Simulation summary

| Crystal | Symmetry | Case | Theory | Remark | Result |
|---|---|---|---|---|---|
| interstitial Ca in amorphous Si$_{3}$N$_{4}$ | - | charge +2, Fermi level at mid-gap, mean over cells' lowest sites | r2SCAN | not checked against measurements; a learned potential made the glass; the guest binds to a flaw of the glass in some cells | solution energy relative to bulk Ca -1.39 eV; E$_{sol}$ vs. isolated Ca atom -3.49 eV |
| CH$_{2}$NH adsorbed on Si-terminated MnP-type RhSi(011) (axes b < a < c) | - | - | r2SCAN+rVV10//rev-vdW-DF2 | the same calculation in rev-vdW-DF2 missed its lab check on binding energies | harmonic ΔG$_{ads}$ at 200 °C, 10 Pa -0.32 eV; harmonic ΔG$_{ads}$ at 300 °C, 10 Pa -0.05 eV; harmonic ΔG$_{ads}$ at 400 °C, 10 Pa 0.23 eV |
| gas-phase reaction SnMe3(NMe2) → SnMe3 + NMe2 | - | - | a collision-limit estimate on PBE0-D3(BJ) | not checked against measurements | log10 of an upper bound on the high-pressure rate constant in s⁻¹ at 200 °C -8.4; log10 of an upper bound on the high-pressure rate constant in s⁻¹ at 300 °C -3.6; log10 of an upper bound on the high-pressure rate constant in s⁻¹ at 400 °C -0.2 |
| clean, fully strained Ge$_{0.875}$Sn$_{0.125}$(001)-2×1, lattice-matched in plane to Ge (strain −1.9%) | - | reaction BH3(g) → BH2* + H* (dissociative adsorption) at the two atoms of one dimer (bare Ge and bare Ge), 2.56 nm² cell | r2SCAN+rVV10 | this method missed its lab check on barriers; one random arrangement of the alloy | transition-state energy relative to the adsorbed state 0.14 eV; transition state energy with respect to the isolated reactants -1.33 eV |
| (Y, Ta) co-doped monoclinic ZrO$_{2}$ (P21/c) with 6.25% Y and 6.25% Ta on the cation sites | - | clamped to the polar phase's (001) plane at -2% biaxial strain, in its own lowest orientation, one quasi-random Zr28Y2Ta2O64 cell | r2SCAN+rVV10 | - | lattice angle β 97.8 degrees; V/N$_{cation}$ 34.10 Å³; σ$_{in}$-plane, mean (+ tensile, − compressive) -9.5 GPa |
| non-crystalline In–Ga–Zn oxide with [In]:[Ga]:[Zn] = 1:3:2 | - | Zn atom (neighbours O at 2.01, 2.01, 2.09, 2.10 and 2.21 Å; nearest metal Ga at 2.88 Å; 2.74 Å from the defect) at an O vacancy (charge +2; the missing O was bonded to 2 In and 1 Zn; nearest metals In at 2.2 Å, In at 2.5 Å, Zn at 2.7 Å, Ga at 3.4 Å and Ga at 3.5 Å) | r2SCAN ΔSCF | not checked against measurements; a learned potential made the glass; includes a lasting rearrangement of the glass; without the cell's charged background, about 0.2 eV higher per unit of positive charge | Zn 2p BE shift vs. mean Zn BE of the defect-free film 0.32 eV |
| low-density amorphous InGaZnO$_{4}$ (5.53 g/cm³) | - | O atom (bonded to 2 Ga and 1 Zn; 3.14 Å from the defect) at interstitial H (charge +1; as a hydroxyl; nearest metals Zn at 2.5 Å, Ga at 2.5 Å, Zn at 2.5 Å, Ga at 2.7 Å and Zn at 3.0 Å) | r2SCAN | such values missed their lab check; a learned potential made the glass | oxygen-17 quadrupolar coupling C_Q 5.35 MHz; quadrupole asymmetry parameter η 0.63 |
| wurtzite AlN with Ca on 16.7% of the cation sites and Ta on 8.33% of the cation sites | - | stress-free, one quasi-random Al36Ca8Ta4N48 cell | r2SCAN+rVV10 | - | effective coordination number of Al 3.9; mean bond distance of Al to its bonded neighbours 1.904 Å; effective coordination number of Ca 4.0; mean bond distance of Ca to its bonded neighbours 2.254 Å; effective coordination number of Ta 3.9; mean bond distance of Ta to its bonded neighbours 1.949 Å |
| a Si vacancy with added H near the interface of SiO2 on the polar faces of 4H-SiC | - | 3.2 Å into the 4H-SiC from interface 1, the Si face, (0001), of 4H-SiC against SiO2 | HSE06 | one site in one model; this method missed its lab check | isotropic hyperfine constant a$_{iso}$ for C$\bar{1}$3 on the atom carrying the most spin, charge state -2 107.7 MHz |
| silanol-terminated SiO$_{2}$(101) in the α-cristobalite structure, α$_{OH}$ = 4.9 OH/nm² (single silanols only) | - | reaction Hf-O-H* + TiCl4 → Hf-O-TiCl3* + HCl (next cycle's ligand exchange; following O-H* + HfCl4 → O-HfCl3* + HCl and then O-HfCl3* + H2O → O-HfCl2(OH)* + HCl and then O-HfCl2(OH)* + H2O → O-HfCl(OH)2* + HCl and then O-HfCl(OH)2* + H2O → O-Hf(OH)3* + HCl; the grafted Hf is bonded to one O and one OH of the surface), 1.63 nm² cell | r2SCAN+rVV10 | not checked against measurements | reaction energy at the most stable site found, from separated reactants to separated products -0.46 eV |
| bare GaAs(110) | - | - | r2SCAN+rVV10 | a thin slab's edges, which may be those of its other face | valence band edge position vs. vacuum -5.18 eV; CBM energy relative to vacuum -4.17 eV |
| an O vacancy near the interface of amorphous HfO2 on amorphous In3GaZn2O8 | - | 0.8 Å into the amorphous HfO2 from interface 1, total charge +2, reaction: H in the O vacancy + H on a nearby anion → the vacancy + H2 | r2SCAN + transition-state theory with a kT/h prefactor | one path at one site in one model; not checked against measurements | zero-point-corrected log10 of the reverse reaction rate in s⁻¹ at 125 °C -1.6; zero-point-corrected log10 of the reverse reaction rate in s⁻¹ at 400 °C 4.6 |
| aqueous [Ti(C3H6NO3)(OH)3(H2O)] | - | octahedral, singlet, ligand bound by 1 amine N and 1 carboxyl O, protonated at alcohol O; ligand, in any protonation state: L-serinate | ωB97M-V/SMD//B3LYP-D4 with 12 explicit outer waters | - | total charge on the outer waters from IAO population analysis 0.00 e |
| gaseous Ge(NHMe)4 | - | name: tetrakis(methylamino)germane | ωB97M-V//ωB97X-D3(BJ) | - | E(cation, optimized) − E(cation, neutral geometry) -0.51 eV |
| gaseous BBr3(SMe2) | - | - | PBE0-D3(BJ) | - | magnitude of the dipole moment 6.13 D; E(HOMO) -7.40 eV; calculated E$_{LUMO}$ − E$_{HOMO}$ 6.81 eV; zero-point vibrational correction 221.0 kJ mol⁻¹; standard absolute molar entropy, 298 K 441 J/(mol K); calculated harmonic wavenumber of the strongest IR absorption band 682 cm^-1 |
| Zr$_{4}$Al$_{3}$ | P6/mmm | Zr substituting for Al and paired with an Al self-interstitial, lowest such form found | r2SCAN + dilute-defect thermodynamics with r2SCAN vibrations | not checked against measurements; uses lower magnetic states in which it wasn't relaxed | log10 c$_{eq}$ (per lattice site) at 400 °C, stoichiometric composition -33.5; log10 of the equilibrium defect concentration per lattice site at 400 °C with 0.2 at.% excess Al -37.0; log10 of the equilibrium defect concentration per lattice site at 400 °C with 0.2 at.% excess Zr -29.9 |
| InH$_{2}$(C$_{2}$H$_{4}$) + H channel of gas-phase InH$_{3}$(C$_{2}$H$_{4}$) dissociation | - | - | B2GP-PLYP-D3(BJ)//ωB97X-D3(BJ) | not checked against measurements | bond cleavage energy at 0 K 2.92 eV |
| bare W(110) | - | H2 adsorbed on a full inhibitor layer of acetylacetone (enol) (bound by Hacac → C5H7O2* + ½ H2; 2.7 per nm²), 1.48 nm² cell, gas at 10 Pa | transition-state theory on optB88-vdW//r2SCAN+rVV10 | r2SCAN+rVV10 missed its lab check on layers' densities and losses | log10 of the equilibrium site occupancy (fraction of sites) by the intact molecule at 250 °C, neglecting reactions -7.3 |
| a free-standing (010) film of 6 cation layers cut from polar orthorhombic (Pca21) ZrO2 | - | polar axis c, with 1 HCl taken up on each face per 27 Å² cell | r2SCAN+rVV10 | not checked against measurements | surface stress along the 5.08 Å cell edge (tensile positive) -1.71 N/m; surface stress ⊥ 5.08 Å cell edge (+ tensile, − compressive) -0.29 N/m; absolute in-plane shear surface stress parallel to the 5.08 Å cell edge 0.00 N/m |
| gaseous GeF3Cl | - | name: chlorotrifluorogermane | ωB97M-V without VV10//ωB97X-D3(BJ) | not checked against measurements | mean static electronic polarisability 6.10 Å³ |
| beta-Si$_{3}$N$_{4}$ | - | oxygen–oxygen complex (O$_{i}$–O$_{i}$), charge 0, on the N site with 3 Si at 1.73 to 1.74 Å, atom: N with 1 N at 1.25 Å and 1 Si at 1.72 Å, part of the defect | PBEsol ΔSCF on r2SCAN geometries | such values missed their lab check; less sure, as charge may have moved towards the hole | ΔE$_{B}$(N 1s) relative to the perfect-crystal N site average 1.00 eV |
| clean (110) surface of molybdenum | - | surface Mo atom (bonded to 10 Mo, and to N of the adsorbate; 0.1 Å above the adsorbate-free surface's top heavy atom) beside intact adsorbed NH3, coverage 0.89 per nm² | r2SCAN+rVV10 | - | min. Mo-Mo bond distance 2.74 Å; longest Mo–Mo bond length 3.16 Å; d(Mo–N_ads) 2.29 Å |
| first transition state in the aqueous oxidation of the Si-Si bond of SiF3-Si(SiH3)3 (a cluster model of silicon) by peracetic acid | - | 3 further explicit waters, etchant at 1 mol/L, multistep oxidation; at this point: Si-O forms and H transfer | ωB97M-V/SMD//B3LYP-D4 | - | Wiberg bond order between the central Si and the leaving Si 0.90; charge of the central Si in Knizia's intrinsic atomic orbital scheme 1.68 e; IAO charge on the leaving Si -0.27 e; Wiberg index of the developing Si···O bond 0.27 |
| Zr | P6$_{3}$/mmc | 1/3[1$\bar{1}$00](0001) slip, under 3% tensile strain along the plane's normal, counting the work against that constant stress | PBEsol on r2SCAN geometries | not checked against measurements | unstable stacking fault energy γ$_{usf}$ with relaxation only normal to the slip plane 244 mJ/m²; γ-surface energy at the full slip vector, atoms relaxed only perpendicular to the slip plane 205 mJ/m² |
| bare copper(111) | - | reaction [C2F3O2]* + Hf(NMe2)4 → NMe2* + [C2F3O2]Hf(NMe2)3* (Hf(NMe2)4 = tetrakis(dimethylamido)hafnium) at a full inhibitor layer of CF3COOH (bound by CF3COOH → C2O2F3* + ½ H2; 6.1 per nm²), 1.48 nm² cell | r2SCAN+rVV10 | not checked against measurements; a lower path may exist; from a constrained structure, not a true saddle | TS energy relative to separated reactants 3.67 eV |
| PtAl | P213 | Pt on Al's site | RPBE + dilute-defect thermodynamics | not checked against measurements | effective defect formation energy in the stoichiometric compound at low temperature 1.41 eV |
| gas-phase dissociative electron attachment e⁻ + SiMe2(NHtBu) → SiMe2 + NHtBu⁻ | - | - | ωB97M-V//ωB97X-D3(BJ) | not checked against measurements | thermochemical threshold at 0 K 2.32 eV |
| CH$_{3}$C(C)CH adsorbed on the Ru (0001) facet | - | - | optB88-vdW//rev-vdW-DF2 | the same calculation in rev-vdW-DF2 missed its lab check | ΔE$_{f}$ [CH$_{4}$(g)/H$_{2}$(g) reference] 3.02 eV |
| the gas-phase reaction Hf(NEtMe)4 → HfH(NEtMe)3 + MeN=CHMe | - | - | transition-state theory on PBE0-D3(BJ) | not checked against measurements; the saddle lies below the separated products | log10 k∞ (s⁻¹) at 200 °C -6.1; log10 k∞ (s⁻¹) at 300 °C -2.7; log10 k∞ (s⁻¹) at 400 °C -0.3 |
| dication [Ga(NH$_{3}$)$_{2}$(OH)(H$_{2}$O)$_{3}$]²⁺ in water | - | octahedral, singlet | B3LYP-D4/C-PCM with no outer waters | - | shortest bond length from Ga to ammonia 2.038 Å; longest bond length from Ga to ammonia 2.052 Å; gallium–hydroxide bond length 1.869 Å; shortest Ga–O(water) distance 2.097 Å; d$_{max}$(Ga–OH2) 2.146 Å |
| RuF3 adsorbed on Al-terminated RuAl(100) precovered with 7.4 C per nm² | - | 1.07 nm² cell | rev-vdW-DF2 | this method missed its lab check on clean surfaces; the surface itself rearranges; the layer rearranges into a lower form than its reference; the layer has a lower arrangement that the search missed; the search may have missed a lower arrangement of the layer | adsorption energy (negative values indicate binding) -6.73 eV |
| monoclinic HfO$_{2}$ | P2$_{1}$/c | boron interstitial defect (B$_{i}$), net spin 0 μB at charge +1 and 1 μB at charge 0 | r2SCAN | one charge is never the lowest (negative U) | configuration coordinate displacement ΔQ for the +1/0 transition 2.48 amu^½ Å; largest single-atom relaxation between charge states +1 and 0 0.21 Å |